Simulation summary

Crystal; System; Method; Remark; Result
β-Si3N4(0001) with 6.0 Si-H and 6.0 NH per nm²; "surface N atom (bonded to H and 2 Si; 0.2 Å below the surface's top heavy atom; one of 9 alike)"; PBEsol ΔSCF on r2SCAN+rVV10 geometries; its lab check passed, but had no case like this; "N 1s binding energy (referenced to the vacuum level, calibrated to one measured line) 402.24 eV; ΔBE(N 1s) vs. the substrate peak 0.62 eV"
monoclinic HfO2(010) between TiN(001) electrodes with 3.7 more O per nm²; "N atom (bonded to 5 Ti at 1.98 to 2.35 Å; 2.5 Å from the defect's centre; in the electrode's outer plane) at interstitial N (1.7 Å into the monoclinic HfO2(010) from the electrode's outer plane) in a stack"; LAK ΔSCF on r2SCAN geometries; "atoms' shifts narrowly missed their lab check; one small model of the interface; includes a wider rearrangement of the stack"; "XPS binding energy of N 1s with respect to the Fermi level, calibrated to a single experimental line 396.26 eV; ΔE_B(N 1s) relative to the electrode-interior average without the defect -0.84 eV"
AlN(0001), with NH2 on three in four of the top Al atoms and NH3 on the rest; "surface N atom (bonded to 2 H, and to Si of the adsorbate; donating an H bond to N; 3.0 Å above the adsorbate-free surface's top heavy atom) beside reacted SiCl4 (split into Cl3H2NSi (with NH2 from the slab, with no bond to the surface) and Cl (on Al)), coverage 1.00 per nm²"; HSE06 ΔSCF on r2SCAN+rVV10 geometries; "its lab check passed, but had no case like this; the slab has an unscreened polarization field; the slab's own field lowers the top's lines by roughly 0.55 eV against the substrate's; other products may be lower"; "nitrogen 1s ionisation energy referred to the adsorbate-free surface's vacuum level after calibration against a single measured line 403.08 eV; ΔBE(N 1s) vs. the substrate peak 2.32 eV"
(0001) face of ruthenium with 25% of its hcp hollows filled by oxygen in a 2×2 superstructure; "N atom (bonded to 2 C and Hf; one of 2 alike) of intact adsorbed HfCp(NMe2)3, θ = 0.99 nm⁻²"; PBEsol ΔSCF on r2SCAN+rVV10 geometries; "its lab check passed, but had no case like this; the hole is probably overscreened in this small cell"; Fermi-referenced N 1s XPS binding energy calibrated to a single measured peak 397.87 eV
bare TiN(100); "surface N atom (bonded to 5 Ti, and to Ru of the adsorbate; 0.1 Å below the adsorbate-free surface's top heavy atom) beside intact adsorbed RuO4, coverage 0.86 per nm²"; RPBE ΔSCF on r2SCAN+rVV10 geometries; "its lab check passed, but had no case like this; partly dissociated, with a bond stretched by over 18%"; "Fermi-referenced N 1s XPS binding energy calibrated to a single measured peak 397.47 eV; ΔBE(N 1s) vs. the substrate peak 0.25 eV"
dehydrated amorphous SiO2 with strained, exposed Si sites and 1.4 free OH/nm²; "N atom (in C2H6N; bonded to 2 C, and to Si of the surface) of reacted SiH(NMe2)3 (split into C4H13N2Si (on O) and C2H6N (on Si)), θ = 0.69 nm⁻²"; PBEsol ΔSCF on r2SCAN+rVV10 geometries; "its lab check passed, but had no case like this; one small patch, and a learned potential made the glass; the surface is metastable, as it has a lower form; other products may be lower"; nitrogen 1s ionisation energy referred to the adsorbate-free surface's vacuum level after calibration against a single measured line 404.62 eV
gaseous (cyclopentadienyl)tris(dimethylamido)titanium (TiCp(NMe2)3); "N atom (bonded to 2 C and Ti; one of 3 alike), single molecule in vacuum"; PBEsol ΔSCF on r2SCAN+rVV10 geometries; -; "N 1s binding energy (referenced to the vacuum level, calibrated to one measured line) 403.03 eV; shift in N 1s core ionisation energy relative to nitrogen attached to 3 H in NH3 gas -2.49 eV"
fluorinated m-HfO2(-111) slab with 18.3 F atoms per nm² of surface; "N atom (bonded to 2 C and Hf; one of 2 alike) of intact adsorbed Hf(NMe2)4, θ = 0.76 nm⁻²"; r2SCAN ΔSCF on r2SCAN+rVV10 geometries; "its lab check passed, but had no case like this; the surface is metastable, as it has a lower form; a bond of the surface opens"; nitrogen 1s ionisation energy referred to the adsorbate-free surface's vacuum level after calibration against a single measured line 404.75 eV
bare Ir(111); "N atom (in FN; bonded to F, and to Ir of the surface) of reacted NF3 (split into FN (on Ir) and 2 × F (on Ir)), coverage 0.98 per nm²"; RPBE ΔSCF on r2SCAN+rVV10 geometries; "its lab check passed, but had no case like this; other products may be lower"; Fermi-referenced N 1s XPS binding energy calibrated to a single measured peak 398.18 eV
Mo(110) (clean surface); N atom (bonded to 2 C, and to 2 Mo of the surface) of intact adsorbed imidazole, θ = 0.89 nm⁻²; PBEsol ΔSCF on r2SCAN+rVV10 geometries; its lab check passed, but had no case like this; Fermi-referenced N 1s XPS binding energy calibrated to a single measured peak 398.67 eV
bare amorphous InGaZnO4; N atom (bonded to 2 C and Si, and to Zn of the surface) of intact adsorbed SiH3(NMe2), coverage 0.86 per nm²; r2SCAN ΔSCF on r2SCAN+rVV10 geometries; "its lab check passed, but had no case like this; one small patch, and a learned potential made the glass; at best metastable, as a reacted form is lower"; nitrogen 1s ionisation energy referred to the adsorbate-free surface's vacuum level after calibration against a single measured line 404.51 eV
bare GaN (10-10) substrate; "surface N atom (bonded to H and 3 Ga; level with the adsorbate-free surface's top heavy atom) beside reacted acetylacetone (enol) (split into C5H7O2 (on Ga) and H (on N)), θ = 1.01 nm⁻²"; HSE06 ΔSCF on r2SCAN+rVV10 geometries; "its lab check passed, but had no case like this; other products may be lower"; "nitrogen 1s ionisation energy referred to the adsorbate-free surface's vacuum level after calibration against a single measured line 402.84 eV; ΔBE(N 1s) vs. the substrate peak 1.06 eV"